hafnium zirconate (HfZrO4) (space group Pc, no. 7), nearest-neighbor Al_Zr–Ga_Hf pair, polar orthorhombic phase, Hf and Zr in alternate (001) planes, charge -1, spin 1/2, about C1 symmetry, nucleus: Hf with 7 O at 2.02 to 2.27 Å, 3.23 Å from the atom with the most spin by PBEsol on HSE06 geometries (remark: this charge is never the stable one; the isotropic part lacks core polarization) -> isotropic ¹⁷⁷Hf hyperfine coupling a -1.05 MHz, axial ¹⁷⁷Hf hyperfine coupling b (A∥ = a + 2b) -0.10 MHz
amorphous SiO2 surface with 4.1 OH groups per nm², band of the O-H stretch of hydrogen-bonded OH bonded to Si (the higher in wavenumber of 2 such; one mode per cell) at the reacting site before the step (O)2Hf(NEtMe)2* + H2O → (O)2Hf(NEtMe)(OH)* + HNEtMe (earlier: Hf(NEtMe)4 binds at O-H and loses NEtMe as HNEtMe, then the grafted group loses NEtMe as HNEtMe to another O-H), 1.5 nm² cell by GGA-PBEsol (remark: not checked against measurements; one small patch, and a learned potential made the glass; rough, from few k-points) -> infrared intensity (per cell, summed over both in-plane directions) 1600 km/mol
BAs (space group F-43m), in tension along [211], other stresses relaxed by r²SCAN -> strain energy (at 1% tensile strain) 1.4 meV/atom, strain energy (at 2.5% tensile strain) 8.2 meV/atom, strain energy (at 5% tensile strain) 31.4 meV/atom, strain energy (at 7.5% tensile strain) 67.5 meV/atom, strain energy (at 10% tensile strain) 114.2 meV/atom, strain energy (at 12.5% tensile strain) 169.2 meV/atom
the reaction SiClCH3* → SiCH3* + Cl* on Mo5Si3(110) by non-spin-polarized r²SCAN+rVV10//rev-vdW-DF2 (remark: the same calculation in rev-vdW-DF2 missed its lab check; these minima needn't be the lowest) -> forward barrier from the local minimum just before the transition state 0.799 eV, reverse barrier from the local minimum just after the transition state 1.215 eV
amorphous Ga-Zn-O with Ga:Zn = 1:5, Zn atom (bonded to 3 O; to 4 O without the defect; 3.24 Å from the defect) at interstitial H (charge -1; as H on metal; nearest metals Zn at 1.6 Å, Ga at 1.7 Å, Ga at 3.1 Å, Zn at 3.2 Å and Zn at 3.4 Å) by LAK on r²SCAN geometries (remark: such values missed their lab check; a learned potential made the glass; usually not the lowest form at this charge) -> quadrupole coupling C_Q of ⁶⁷Zn 59.6 MHz
bare C54-phase TiSi2(001), C atom (in C9H17N2Zr; bonded to H, 2 C and Zr; one of 5 alike) of reacted ZrCp(NMe2)3 (split into C9H17N2Zr (on Si and Ti) and C2H6N (on Ti)), coverage 0.64 per nm² by r²SCAN ΔSCF on r²SCAN+rVV10 geometries (remark: not checked against measurements; the thin slab distorts; the surface is metastable, as it has a lower form; other products may be lower) -> initial-state part of the C 1s shift (relative to C bonded to H, 2 C and Zr in gaseous ZrCp(NMe2)3, after adding the adsorbate-free surface's work function) 0.55 eV
slab model of the antipolar orthorhombic Pbca ZrO2 (001) surface (free-standing, 6 cation layers), indexed on a 10.1 × 5.3 × 5.1 Å cell, bare, doped with 2 Al for Zr and 1 O vacancy per 53 Å² cell, dopants in the second cation layer by one-shot HSE06 on r²SCAN+rVV10 orbitals and geometries (remark: not checked against measurements; includes a lasting rearrangement of the host) -> solution energy (taking up corundum and giving off monoclinic ZrO2) 0.368 eV per Al
bilayer of BiTeI (I-Bi-Te from the bottom) on BiTeI (Te-Bi-I from the bottom) in AbC AbC stacking, sites lettered from the bottom, anions in capitals by rev-vdW-DF2 (remark: not checked against measurements) -> valence band maximum relative to the vacuum above -5.705 eV, conduction band minimum relative to the vacuum above -4.288 eV